DFT results

crystal  theory  In–N distance to the 4 nearest N neighbors [Å]  harmonic indium–nitrogen stretch constant for the 4 closest nitrogen atoms [eV/Å²]
indium(III) nitride  HSE06  2.16  6.9